First-principles data

Al/Ta co-substituted Pca2₁ Hf₀.₅Zr₀.₅O₂ (Al on 3.12% of cation sites, Ta on 3.12% of cation sites) (zero external stress, one special quasi-random Hf₁₅Zr₁₅AlTaO₆₄ cell, domain-wall-free switching with interchange of the spacer and polar layers) was studied in r2SCAN (remark: not checked against measurements), where its E_reversed − E_initial (dopants fixed in place) equals -1.7 meV per formula unit and its ferroelectric polarization P_s along c, half of the total reversal 2P_s equals 48.9 μC cm⁻².

Within HSE06, V_O in TaN(001)/a-SiO₂/TaN(001) with 4.0 additional O/nm² (5.9 angstrom from the electrode's outer atomic plane at interface no. 1, inside non-crystalline SiO₂, bonding partners 2 Si, 8.0×10¹³ per square centimetre) (remark: one site in one model) is found to have a stable charge state for E_F at the electrode Fermi level of 0.00 e, a number of electrons the electrode gains from the defect, from Bader analysis of 0.01 and a closest Si-Si approach across the vacancy of 2.17 Å.

Within ωB97M-V//ωB97X-D3(BJ), the gas-phase dissociative electron attachment e⁻ + AlH2(OSiMe3) → AlH(OSiMe3)⁻ + H (remark: not checked against measurements) is found to have a 0 K thermochemical limit for the reaction of 2.34 eV.

Within r2SCAN on r2SCAN+rVV10 geometries, a surface Mo atom (bonded to 10 Mo, and to S of the adsorbate; level with the adsorbate-free surface's top heavy atom; one of 3 alike) beside reacted H2S (split into S (on Mo) and 2 × H (on Mo)) on pristine Mo(110) (at a coverage of 0.89/nm²) (remark: other products may be lower) is found to have a net Bader charge of the molybdenum atom in the ground state of 0.18 e and a Bader atomic charge q(Mo) in the core-hole final state, hole charge counted of -0.27 e.

Within HISS + transition-state theory with r2SCAN prefactors, vacant O site in amorphous InGaZnO₄ (270 K/ps quench) (number of atoms: 168, sample index: 1) (remark: a learned potential made the glass; not checked against measurements; corrected for the glass's own relaxation) is found to have an activation energy of the defect diffusion coefficient, charge +2, 100–400 °C of 1.79 eV and a log₁₀(D₀ / cm² s⁻¹) for charge state +2, 100–400 °C of -0.6.

CH3CH adsorbed on Si-terminated NiSi2(111) was studied in RPBE//rev-vdW-DF2 (remark: the same calculation in rev-vdW-DF2 missed its lab check), where its ΔE_f [CH₄(g)/H₂(g) reference] equals 2.36 eV.

a single Cu adatom on bare rutile TiO2(110) was studied in r2SCAN+rVV10 (remark: this method missed its lab check on barriers; the program warned about an electronic state; may depend on the cell and k-mesh; depends on the slab's thickness), where its adatom migration barrier for hopping in the second most favourable direction equals 1.320 eV.

Within HSE06 (partly with r2SCAN force constants) + T-matrix and Boltzmann transport, Mgᵢ in diamond-cubic germanium (defect charge +2, carrier-phonon scattering not included) (remark: the same calculation in r2SCAN missed its lab check on dopants that give free carriers) is found to have a lattice heat conductivity for 1 × 10¹⁷ defects per cubic centimetre at 300 K of 66.5 W/m·K, a phonon thermal conductivity at 300 K and a defect density of 1 × 10¹⁸ cm⁻³ of 66.2 W/m·K, a κ_lat(300 K) at a defect concentration of 1×10¹⁹ cm⁻³ of 64.2 W/m·K, a lattice thermal conductivity κ_L (300 K, 1e20 defects/cm³) of 53.2 W/m·K and a lattice thermal conductivity at 300 K for a defect concentration of 1 × 10²¹ cm⁻³ of 33.6 W/m·K.

Within rev-vdW-DF2, the elementary step CH₂C(C)NH₂* → CH₂CC* + NH₂* on the Mo/N termination of β-Mo₂N(001) (remark: the program warned about an electronic state) is found to have a breaking C-N bond distance at the TS of 2.16 Å, an abs(ν_imag) at the TS, rigid slab of 319 1/cm, a q_ads(TS), net Bader charge of -1.32 e and a ZPVE correction to the forward barrier height of -0.14 eV.

Mg-V co-doped wurtzite AlN with 8.33% Mg and 4.17% V on the cation sites (fully relaxed, single Al₄₂Mg₄V₂N₄₈ SQS) was studied in LDA, where its static dielectric constant in the c-plane, strain-clamped equals 8.82 and its static dielectric constant along c at fixed strain equals 10.60.

The Si_Hf–Nᵢ pair in monoclinic hafnia (-1 charge state, on the oxygen site with 4 hafnium neighbors between 2.14 and 2.25 Å) was studied in r2SCAN (remark: such values missed their lab check, which had only other elements), where its initial-state Hf 4f core-level binding energy shift relative to the pristine crystal for an atom 3.0 Å from the defect center equals -0.44 eV, its initial-state Hf 4f core-level binding energy shift relative to the pristine crystal for an atom 3.1 Å from the defect center equals -0.56 eV, its hafnium 4f initial-state core-level shift (CLS) in binding energy with respect to the pristine crystal, for the one atom with the lower value among 2 inequivalent types 3.6 Å from the center of the defect equals -0.55 eV, its Hf 4f BE(defective) − BE(pristine), initial state only, single atom, higher-valued of 2 kinds of site at 3.6 Å from the defect centre equals -0.47 eV and its initial-state Hf 4f core-level binding energy shift relative to the pristine crystal for an atom 3.7 Å from the defect center equals 0.12 eV.

asymmetric Σ3 (331̄)/(1 1 13) tilt boundary about [11̄0] in face-centred cubic iridium was studied in PBEsol (remark: not checked against measurements; the cut leaves faces that lie above the crystal's plain ones), where its separation energy equals 5.50 J/m2.

ZrO₂ with the monoclinic P21/c structure and dual cation substitution by La (3.12%) and Nb (3.12%) (fully relaxed, single Zr₃₀LaNbO₆₄ SQS) was studied in HSE06 on r2SCAN+rVV10 geometries (remark: not checked against measurements), where its energy difference from the polar Pca2_1 phase, E − E(Pca2_1) equals -50.6 meV per formula unit.

an extra Mo atom in amorphous Ta4N5 (relaxed from the largest voids, mean over sites) was studied in PBEsol on r2SCAN geometries (remark: the same calculation in r2SCAN missed its lab check; a learned potential made the glass; the glass settled further at some sites; single hops understate the barrier to diffusion), where its lowest barrier for a single hop equals 1.55 eV and its solution energy at the transition state of the lowest-barrier hop (bulk Mo reference) equals 2.19 eV.

Within LAK ΔSCF on r2SCAN geometries, an O atom (of a hydroxyl; neighbours Ga at 1.89 Å (which has 4 O), Zn at 2.00 Å (4 O); H at 0.969 Å; 0.97 Å from the defect) at interstitial H (charge +1; as a hydroxyl; nearest metals Ga at 2.4 Å, Zn at 2.4 Å, Ga at 2.6 Å, In at 2.9 Å and Ga at 3.1 Å) in amorphous In-Ga-Zn oxide (In:Ga:Zn = 1:3:6) (remark: a learned potential made the glass; without the cell's charged background, about 0.2 eV higher per unit of positive charge) is found to have an O 1s binding energy relative to the average for oxygen in the defect-free film of 1.78 eV.

Interstitial Cu in α-quartz SiO2 (P3221) (in the growth that favours it most, with chemical potentials relative to the elements of 0 eV for Cu) was studied in r2SCAN with HSE06 band edges (remark: a lower state may be missing; an unsure finite-size correction; not checked against measurements), where its defect formation energy of the +2 charge state for E_F at the valence band edge equals -3.05 eV.

Within PBE0-D3(BJ)//ωB97X-D3(BJ), gaseous Mo(allyl)2 (name: bis(allyl)molybdenum) (remark: not checked against measurements; a ground state's spin is unsure) is found to have a first vertical ionization energy of 6.73 eV, an adiabatic ionization energy of 6.23 eV, an EA (vertical) of 0.24 eV, an adiabatic electron affinity EA_ad of 0.78 eV and a vertical detachment energy (VDE) of the anion of 1.27 eV.

Al_Ga in 3C-gallium(III) phosphide (charge q = 0, n_def = 1×10²⁰ cm⁻³) was studied in HSE06 (partly with r2SCAN force constants) + T-matrix and Boltzmann transport (remark: the same calculation in r2SCAN missed its lab check), where its lattice thermal conductivity κ_L at 200 K equals 124 W/m·K, its lattice thermal conductivity κ_L at 400 K equals 62.1 W/m·K and its lattice thermal conductivity κ_L at 600 K equals 40.2 W/m·K.

An ordered monolayer of the carboxylic acid C13H26O2 (R-COOH → RCOO* + ½ H2, R = dodecyl) on bare (100)-oriented TiN surface (3.74 molecules/nm², 1 per cell) was studied in BEEF-vdW on rev-vdW-DF2 geometries (remark: not checked against measurements), where its average reaction energy per adsorbate (uncoated surface and gas as reference, negative = favourable) equals -2.92 eV and its WF of the uncoated surface equals 3.15 eV.

an Zn atom adsorbed on free-standing defective graphene with a tetravacancy, one C and its first-neighbour shell being absent was studied in RPBE on r2SCAN+rVV10 geometries (remark: the same calculation in r2SCAN+rVV10 missed its lab check), where its E_b at the lowest-energy site, relative to the free atom (positive = bound) equals -0.12 eV and its lowest-energy-site energy with respect to an adatom on the pristine monolayer equals 0.02 eV.

Within r2SCAN, an O atom (bonded to 3 In and 1 Zn; 3.83 Å from the defect) at interstitial H (charge +1; as a hydroxyl; nearest metals Zn at 2.2 Å, Zn at 2.3 Å, Zn at 2.4 Å, In at 2.8 Å and In at 2.9 Å) in amorphous In-Ga-Zn oxide (In:Ga:Zn = 5:1:6) (remark: such values missed their lab check; a learned potential made the glass) is found to have a C_Q(¹⁷O) of 1.84 MHz and an EFG tensor asymmetry of 0.62.

the gas-phase reaction SbMe2(NMe2) → SbMe2 + NMe2 was studied in a collision-limit estimate on PBE0-D3(BJ) (remark: not checked against measurements), where its log10 of the upper limit to the high-pressure-limit rate constant (s⁻¹) at 200 °C equals -3.8, its log10 of the upper limit to the high-pressure-limit rate constant (s⁻¹) at 300 °C equals 0.1 and its log10 of the upper limit to the high-pressure-limit rate constant (s⁻¹) at 400 °C equals 2.9.

Within optB88-vdW//rev-vdW-DF2, the transfer of one hydrogen atom from CH₃CHCH₂* to the surface, leaving CH₂CHCH₂*, on Co/Si-terminated CoSi(100) with Si preadsorbed at an areal density of 15.4 nm⁻² (simulation cell of 1.17 nm² in the surface plane) (remark: the same calculation in rev-vdW-DF2 missed its lab check on clean surfaces' barriers; the surface itself rearranges; the layer rearranges into a higher form than its reference, and a lower one may exist; the barrier may be too high, as the path starts above the reactants' lowest state) is found to have a reverse barrier referenced to the products adsorbed separately of 1.90 eV.

the reaction CH2N* → HCN* + H* on Si-terminated ZrSi2(021) (axes c < a < b) was studied in r2SCAN+rVV10//rev-vdW-DF2 (remark: not checked against measurements), where its energy change of the surface reaction, each species adsorbed on its own equals 0.09 eV.